| Formula | Symmetry | System | Functional | Remark | Result |
|---|---|---|---|---|---|
| adsorbed CHCCHC → adsorbed CCHCC + adsorbed H on θ-CuAl2(101) with Al/Cu termination | - | - | RPBE//rev-vdW-DF2 | - | intrinsic activation energy of the surface step, from the adsorbed reactant 1.60 eV |
| AlN(10-10), with one OH on each top Al and one H on each top N | - | etch step *Al + *OH + HF(g) + H2O(g) → *Al-F + H2O(g) + H2O(g) (HF turning OH into H2O, with H2O as the proton's relay), 0.93 nm² cell | r2SCAN+rVV10 | not checked against measurements; the surface is metastable, as it has a lower form | total adsorption energy of the two co-adsorbed reactants (negative for exothermic adsorption) -1.30 eV; energy of reaction for infinitely separated reactants and products -0.43 eV; reaction energy ΔE at the most favourable site found (isolated reactants to isolated products) -0.43 eV; final-state energy relative to the separated reactants (products still adsorbed) -1.49 eV; E(both gaseous products desorbed) − E(both adsorbed) 1.06 eV |
| amorphous InGaZnO4 with 6.9 OH per nm² | - | band of the O-H stretch of OH bonded to two Zn (mixed with the O-H stretch of OH bonded to Ga and In; one mode per cell) at the reacting site after the step O-H* + O-SiH3* → (O)2SiH2* + H2 (earlier: SiH3(NiPr2) binds at O-H and loses NiPr2 as HNiPr2), 1.2 nm² cell | GGA-PBEsol | not checked against measurements; one small patch, and a learned potential made the glass; the product may have lower forms | integrated IR absorption intensity per cell, polarised along the surface normal 20 km/mol |
| GaAs | - | Mo in an interstitial position (Mo_i), most stable geometry for each charge state | HSE | - | lowest principal elastic dipole moment at charge +1 and E_F = E_v (positive sign: defect expands the lattice) 3.2 eV; middle eigenvalue of the elastic dipole tensor, charge state +1, E_F at the valence band maximum (positive for lattice expansion) 3.2 eV; maximum eigenvalue of the elastic dipole tensor P_ij for q = +1 and E_F = E_VBM (positive = expansive) 5.0 eV |
| gas-phase reaction Ru(cymene)(chd) + OH → Ru(cyclo[C(CH(CH2)(CH3))CHCHC(CH3)CHCH])(chd) + H2O | - | chd: 1,3-cyclohexadiene, cymene: p-cymene | PBE0-D3(BJ)//ωB97X-D3(BJ) | the same calculation in ωB97M-V missed its lab check on activation energies | Δ‡H at 298 K (doublet PES, referenced to separated reactants) -18.5 kJ mol⁻¹ |
| amorphous indium gallium zinc oxide with an atomic ratio of In:Ga:Zn = 2:1:2 | - | O atom (bonded to 3 In; 3.17 Å from the defect) at an O vacancy holding two H (charge +2; as one H on metal and a hydroxyl; the missing O was bonded to 1 In, 1 Ga and 1 Zn; nearest metals Ga at 1.7 Å, In at 2.3 Å, Zn at 2.4 Å, In at 3.3 Å and Zn at 3.4 Å) | r²SCAN | not checked against measurements; a learned potential made the glass; without the cell's charged background, about 0.2 eV higher per unit of positive charge; with the core hole its sign may differ | ΔE_B(O 1s, initial state) with respect to the pristine-film O average 0.39 eV; initial-state ΔBE(O 1s) vs. the same atom without the defect 0.72 eV |
| surface reaction Al(CH3)2Cl* → Al(CH3)2* + Cl* on aluminum-terminated Al3Ti(110) precovered with 8.6 CH3/nm² | - | lateral cell area: 1.4 nm² | r2SCAN+rVV10//rev-vdW-DF2 | the same calculation in rev-vdW-DF2 missed its lab check on clean surfaces' barriers; the layer has a lower arrangement that the search missed; the saddle has no imaginary mode on a rigid slab; the surface itself rearranges; the layer rearranges into a lower form than its reference; the layer is metastable; a reactant or product has no intact minimum; the clean surface's value is doubtful | ΔE_a,app (covered − clean), with gas-phase reference states 3.41 eV |
| antipolar orthorhombic (Pbca) Hf0.5Zr0.5O2 with Y on 12.5% of the cation sites and W on 6.25% of the cation sites | - | stress-free, one quasi-random Hf13Zr13Y4W2O64 cell | r²SCAN | not checked against measurements | relative energy (polar Pca2_1 phase = 0) -1.9 meV per formula unit |
| Ru(0001) surface with a (2×2) overlayer of O in hcp hollows at 0.25 ML coverage | - | band of the antisymmetric Ru-O stretch of O bonded to Hf and three Ru (2 modes per cell) at the reacting site after the step Hf(NMe2)4 → Hf(NMe2)3* + NMe2*, A_cell = 1.0 nm² | rev-vdW-DF2 | such values missed their lab check in r2SCAN+rVV10; the product may have lower forms | mean harmonic wavenumber weighted by IR intensity 353 cm-1 |
| hydrogenated amorphous silicon carbonitride (SiCN:H) with 21% H (modelled as Si46N32C26H28) | - | reaction Si-C + H2 → Si-H + H-C of one molecule with one Si-C bond, at one 1.91 Å bond picked as typical, with the attacked Si bonded to 2 N and 2 C, and the leaving C to 1 H and 3 Si at angles of 97°, 112° and 127° to the bond | transition-state theory on r2SCAN+rVV10 | not checked against measurements; the glass is a bond-switching model; other bonds change too; this glass's gap and easiest reactions may be those of defects; no tunnelling or back reaction | log10 of the reaction rate constant k in s⁻¹ at 400 °C, starting from the molecular precursor state beside the bond -10.4; lg r at 400 °C (reaction frequency r per bond in s⁻¹, gas uptake equilibrated at 1 bar) -14.2; log10 of the reaction rate constant k in s⁻¹ at 900 °C, starting from the molecular precursor state beside the bond -1.8; lg r at 900 °C (reaction frequency r per bond in s⁻¹, gas uptake equilibrated at 1 bar) -5.4 |
| (101) surface of α-cristobalite SiO2 with 4.9 Q³ silanols/nm² | - | band of the symmetric C-H stretch of CH3 bonded to C (2 modes per cell) at the reacting site after the step O-H* + Hf(MeCp)2Me(OMe) → O-Hf(MeCp)2Me* + MeOH, A_cell = 1.6 nm² | rev-vdW-DF2 | the product may have lower forms | ⟨d⟩ of the stretching bonds 1.103 angstrom |
| polar o-ZrO2 with 6.25% of the cations replaced by La and 1.56% of the O sites left vacant as compensation | - | (111) epitaxial film, +1% biaxial strain, alloy modeled by one Zr30La2O63 SQS, polarization reversal of 32 formula units along the lowest path found without constraints | r²SCAN | not checked against measurements | ferroelectric switching barrier 36.9 meV per formula unit |
| slab model of the antipolar orthorhombic Pbca HfO2 (001) surface (free-standing, 6 cation layers) | - | bare slab, Miller indices for a 10.0 × 5.2 × 5.0 Å cell | r2SCAN on r2SCAN+rVV10 geometries | not checked against measurements; it may have no barrier to the lower form; only metastable | surface energy (mean of both faces) 1.93 J/m2; E − E(bulk monoclinic P21/c) 565.1 meV per cation; abs. face-to-face vacuum-level offset 0.00 eV |
| Mo2C | #60 | S in an interstitial position (S_i), S on the C site with the host atom pushed off it, p(H2S) = p(H2) = 1 bar, assuming no compound formation | RPBE on rescaled r2SCAN geometries | not checked against measurements; the lowest interstitial has a host atom off its site, which may take a high barrier to reach; in the undisturbed crystal it would dissolve less, bind to vacancies more strongly and perhaps move faster | log10 of the sulfur solubility (atoms per host atom) at 100 °C -48.7; log10 of the sulfur solubility (atoms per host atom) at 400 °C -28.2; log10 of the sulfur solubility (atoms per host atom) at 800 °C -18.6 |
| the aqueous cleavage of the Ge-Ge bond of GeH2(GeH3)-GeH3 (a cluster model of germanium) by F⁻ | - | 4 further explicit waters, etchant at 1 mol/L, direct path with no adduct | ωB97M-V/SMD//B3LYP-D4 | this method missed its lab check | free energy of the pre-reaction complex with respect to the isolated reactants at 25 °C 20.3 kJ mol⁻¹; relative Gibbs free energy of INT1 vs. separated reactants (bond cleaved, new group bound to the central atom, 25 °C) 130.4 kJ mol⁻¹; Gibbs energy of the 2nd intermediate with respect to the infinitely separated reactants at 25 °C (bond ruptured, new group attached to the centre) 132.3 kJ mol⁻¹; G(TS3, H transfer) − G(isolated reactants) at 25 °C 153.9 kJ mol⁻¹; relative free energy of the product complex (PC) at 25 °C, with the sum of the isolated reactants set to zero 54.6 kJ mol⁻¹ |
| the gas-phase dissociation ScCl2(NiPr2)⁻ → ScCl(NiPr2) + Cl⁻ | - | - | ωB97M-V//ωB97X-D3(BJ) | not checked against measurements | fragmentation energy at 0 K 2.79 eV |
| CdTe (F-43m) with Al replacing 1.56% of the Cd atoms (2.3×10²⁰ cm⁻³) | - | periodic doping with neutral atoms, cell held at the pristine r2SCAN+rVV10 size and shape | r²SCAN | the same calculation in HSE06 missed its lab check | spin-orbit correction to the optical effective mass m*_opt in a rigid-band model of the pristine host at equal electron density 1 % |
| one N atom on free-standing monolayer h-BN with a four-atom hole (one N and its three neighbours) whose 6 rim atoms each carry one H | - | in its as-landed position | r2SCAN+rVV10 | bonds of the sheet break open | total magnetic moment μ_tot (spin contribution) 1 μB |
| H at the Σ9 symmetric tilt boundary with GB plane (221) and tilt axis [1-10] in bcc W | - | most stable site, solute coverage of 1 atom per 0.90 nm² | r²SCAN | - | distance from the H solute to the nearest W atom 1.97 angstrom; Bader partial charge of the H impurity atom -0.48 e; Voronoi volume of the H solute 11.0 Å^3 |
| gaseous Pt(acac) | - | name: (acetylacetonato)platinum | G0W0@ωB97X-D3(BJ)//ωB97X-D3(BJ) | not checked against measurements | E_B of occupied level 25 (numbered from the HOMO, degenerate levels grouped) 19.4 eV; E_B of occupied level 26 (numbered from the HOMO, degenerate levels grouped) 22.6 eV; E_B of occupied level 27 (numbered from the HOMO, degenerate levels grouped) 24.0 eV; E_B of occupied level 28 (numbered from the HOMO, degenerate levels grouped) 24.7 eV; E_B of occupied level 29 (numbered from the HOMO, degenerate levels grouped) 31.7 eV |
| single Ga-for-Ti substitution 0.4 Å under the mixed Si–Ti termination of TiSi(210) | - | unit-cell axes b < c < a | RPBE on rescaled rev-vdW-DF2 geometries | the same calculation in rev-vdW-DF2 missed its lab check on pure metals | E_subst for Ga replacing Ti, with μ(Ga) = E(GaH3, gas) − (3/2)E(H2, gas) and μ(Ti) = E(solid Ti) per atom 0.38 eV; segregation energy ΔE_seg referenced to a like site 5.1 Å beneath the surface (negative values favour this site) -1.92 eV |
| Si–Si bond scission in Si(SiH3)(OH)2-SiH3 (Si cluster model) by aqueous HF in the presence of HCl | - | 3 extra explicit H2O, [preassociated etchant] = 1 M, associative mechanism | DLPNO-CCSD(T)/CBS//B3LYP-D4 plus ωB97M-V/SMD solvation | this method missed its lab check | free energy of the pre-reaction complex with respect to the isolated reactants at 25 °C 11.7 kJ mol⁻¹ |
| O2 adsorbed on the Ir(111) surface precovered with 7.8 × 10^14 Cl atoms/cm² | - | lateral cell area: 1.03 nm² | rev-vdW-DF2 | the layer rearranges into a higher form than its reference, and a lower one may exist; the search may have missed a lower arrangement of the layer | q_ads (Bader) -0.65 e; adsorption-induced work function change 0.14 eV; upper end of the adsorbate's harmonic vibrational spectrum 707 cm-1 |
| bulk CuCl | F-43m | etch reaction CuCl(s) + 2 PMe3(g) → CuCl(PMe3)2(g) | HSE06-D3(BJ)//r2SCAN+rVV10 | only r2SCAN+rVV10 has a lab check's verdict | overall energy of reaction per atom etched -0.61 eV |
| single Ir atom adsorbed at an A-type, square-microfaceted step of Ni(111) | - | - | transition-state theory on RPBE | the same calculation in r2SCAN+rVV10 missed its lab check on barriers | hop frequency per pathway along the bottom of the step at 25 °C 77 s⁻¹; hop frequency per pathway along the bottom of the step at 100 °C 10000 s⁻¹; hop frequency per pathway along the bottom of the step at 250 °C 2.7e+06 s⁻¹; hop frequency per pathway along the bottom of the step at 400 °C 6e+07 s⁻¹ |
| amorphous indium-gallium oxide (2:1 In:Ga) | - | O atom (bonded to 3 In and 1 Ga; 3.63 Å from the defect) at interstitial H (charge -1; as H on metal; nearest metals In at 1.9 Å, In at 2.0 Å, In at 2.3 Å, Ga at 3.2 Å and In at 3.3 Å) | LAK on r2SCAN geometries | such values missed their lab check; a learned potential made the glass; usually not the lowest form at this charge | NQCC C_Q for ¹⁷O 2.12 MHz |
| Ge vacancy near the GeO2/Ge(001) interface | - | 0.9 Å into the Ge from interface 1, at a site bonded to 2 Ge + 2 O, Fermi level at the VBM of Ge, against Ge | r²SCAN | one site in one model; includes a wider rearrangement of the stack; the carrier is trapped on other atoms nearby; not converged with the cell's size; not checked against measurements | formation energy of the defect with charge q = -1 1.95 eV |
| gaseous aluminium tribromide (AlBr3) | - | Br atom (bonded to Al; one of 3 alike), in the isolated-molecule limit | all-electron r2SCAN ΔSCF on r2SCAN+rVV10 geometries | its lab check passed, but lacked some of these elements | Br 3d5/2 core-electron binding energy shift (ΔCEBE) relative to Br bound to H in an isolated HBr molecule -0.88 eV |
| AlSb (F-43m) with O replacing 3.12% of the Sb atoms (5.4×10²⁰ cm⁻³) | - | periodic array of neutral dopants, undoped r2SCAN+rVV10 lattice, site symmetry 3m, no SOC | LAK on r2SCAN geometries | not checked against measurements | calculated centre of gravity of the minority-spin impurity band in the band gap above the top of the valence band 1.18 eV; calculated onset of the impurity band in the gap (minority spin, VBM set to zero) 0.78 eV; calculated top of the minority-spin in-gap impurity band relative to the VBM 1.33 eV; fractional occupancy of the in-gap impurity band in the minority-spin channel 0.0 %; proportion of the impurity-induced minority-spin gap states residing on oxygen 8 %; weight of the minority-spin in-gap impurity band on the neighbors of O 24 % |
| interstitial H in non-crystalline In-Ga oxide of metal ratio In:Ga = 1:2 | - | - | DD-PBE0 | a learned potential made the glass; the activation energy is too high, to judge by measurements | sample-to-sample σ of the long-range E_m referenced to the deepest site, q = +1 0.19 eV |
| Ta2C | #164 | rhodium impurity atoms dissolved, rich limits from the elemental reference phases or the onset of spontaneous vacancy formation, neglecting secondary compound phases | RPBE on r2SCAN geometries | the same calculation in r2SCAN missed its lab check | Ta-rich equilibrium activation enthalpy of diffusion via V_Ta, with its most stable site as the zero of energy 7.70 eV; equilibrium E_a for Ta-vacancy-assisted diffusion from the ground-state site, C-rich 6.70 eV |
| reaction Si(OH)3(OB(OH)2) + H2O2 = B(OH)3 + Si(OH)3(OOH) (aqueous, as written) | - | 1 M undissociated species in pure water, implicit solvent only | DLPNO-CCSD(T)/CBS//B3LYP-D4 plus ωB97M-V/SMD solvation | checked against only a few measurements | free-energy change ΔG from reactants to products at 25 °C 13.2 kJ mol⁻¹ |